{"compound": "monoclinic hafnium(IV) oxide", "system": "Y-Mg pair (Y_Hf–Mg_Hf), charge 0, spin 1/2, about C1 symmetry, nucleus: Mg with 6 O at 1.98 to 2.30 Å, part of the defect, 2.3 Å from the atom with the most spin", "method": "HSE06", "remark": "the sign means little, as η is near 1", "²⁵Mg nuclear quadrupole coupling constant [MHz]": -4.94, "quadrupolar asymmetry parameter ηQ": 0.97}
{"compound": "HfZrO4 (hafnium zirconate)", "space_group": "Pc", "system": "Mg-C pair (Mg_Hf–C_O), polar orthorhombic phase, Hf and Zr in alternate (001) planes, charge -1, spin 1/2, on the O site with 2 Hf and 1 Zr at a mean 2.11 Å, about C1 symmetry, nucleus: Mg with 6 O at 1.96 to 2.44 Å and 1 C at 2.33 Å, part of the defect, 2.33 Å from the atom with the most spin", "method": "HSE06", "²⁵Mg nuclear quadrupole coupling constant [MHz]": -8.70, "quadrupolar asymmetry parameter ηQ": 0.85, "Voronoi spin population of the atom [electrons]": 0.016, "local s-channel spin population (PAW-sphere projection) [electrons]": -0.001, "Np↑ − Np↓ in the atom's PAW sphere [electrons]": 0.001, "integrated d spin density inside the atomic PAW sphere [electrons]": 0.002}
{"compound": "C", "space_group": "Fd-3m", "system": "Mg on C's site next to Sn on C's site, charge -1, spin 1/2, about C1 symmetry, nucleus: Mg with 9 C at 1.82 to 2.07 Å and 1 Sn at 2.30 Å, part of the defect, 1.82 Å from the atom with the most spin", "method": "PBEsol on HSE06 geometries", "remark": "the sign means little, as η is near 1", "²⁵Mg nuclear quadrupole coupling constant [MHz]": -10.8}
{"compound": "α-Al2O3", "space_group": "R-3c", "system": "Mg on Al's site next to interstitial Cu, charge -1, spin 1/2, about C3 symmetry, nucleus: Mg with 6 O at 1.91 to 2.20 Å, part of the defect, 2.48 Å from the atom with the most spin", "method": "PBEsol on HSE06 geometries", "remark": "this charge is never the stable one", "²⁵Mg nuclear quadrupole coupling constant [MHz]": 12.5, "Voronoi spin population of the atom [electrons]": 0.001}
{"compound": "beta-trisilicon tetranitride", "system": "Mg-Hf pair (Mg_Si–Hf_Si), charge -1, spin 1/2, about Cs symmetry, nucleus: Mg with 4 N at 1.90 to 2.01 Å, part of the defect, 2.01 Å from the atom with the most spin", "method": "HSE06", "remark": "the sign means little, as η is near 1", "²⁵Mg nuclear quadrupole coupling constant [MHz]": 13.7, "quadrupolar asymmetry parameter ηQ": 0.98}
{"compound": "4H-carborundum", "system": "F-Mg pair (F_i–Mg_Si), 4H polytype, charge 0, spin 1/2, on the quasi-cubic site of Si, about Cs symmetry, nucleus: Mg with 1 F at 1.79 Å, 4 C at 2.02 to 2.29 Å and 3 Si at 2.56 to 2.64 Å, part of the defect, 2.19 Å from the atom with the most spin", "method": "r2SCAN on HSE06 geometries", "²⁵Mg nuclear quadrupole coupling constant [MHz]": -17.2, "Voronoi spin population of the atom [electrons]": 0.043}
{"compound": "MgO (magnesium monoxide)", "space_group": "Fm-3m", "system": "Ti-B pair (Ti_Mg–B_Mg), charge -1, spin 1, about Cs symmetry, nucleus: Mg with 6 O at 1.96 to 2.14 Å, 6.64 Å from the atom with the most spin", "method": "DD-PBE0 on HSE06 geometries", "²⁵Mg nuclear quadrupole coupling constant [MHz]": -9.33, "Voronoi spin population of the atom [electrons]": 0.003}
{"compound": "h-boron nitride", "space_group": "P63/mmc", "system": "H-Mg pair (H_i–Mg_B), at the measured lattice, charge +1, spin 1/2, about C1 symmetry, nucleus: Mg with 4 N at 1.96 to 2.12 Å and 1 H at 2.12 Å, part of the defect, 2.0 Å from the atom with the most spin", "method": "DD-PBE0 on HSE06 geometries", "²⁵Mg nuclear quadrupole coupling constant [MHz]": -12.0, "Voronoi spin population of the atom [electrons]": 0.000}
{"compound": "wurtzite gallium mononitride", "system": "Mg-Al pair (Mg_Ga–Al_Ga), charge 0, spin 1/2, about C1 symmetry, nucleus: Mg with 4 N at 2.04 to 2.05 Å, part of the defect, 2.05 Å from the atom with the most spin", "method": "PBEsol on HSE06 geometries", "remark": "may not be the lowest state of this charge; not fully relaxed; the cell is far too small for this state; not a gapped ground state in this method", "²⁵Mg nuclear quadrupole coupling constant [MHz]": -0.86, "Voronoi spin population of the atom [electrons]": 0.002}
{"compound": "monoclinic ZrO2", "space_group": "P21/c", "system": "C on O's site next to Mg on Zr's site, charge 0, spin 1, on the O site with 3 Zr at a mean 2.09 Å, about C1 symmetry, nucleus: Mg with 6 O at 2.00 to 2.34 Å and 1 C at 2.40 Å, part of the defect, 2.4 Å from the atom with the most spin", "method": "HSE06", "remark": "the sign means little, as η is near 1", "²⁵Mg nuclear quadrupole coupling constant [MHz]": -3.81, "quadrupolar asymmetry parameter ηQ": 0.99}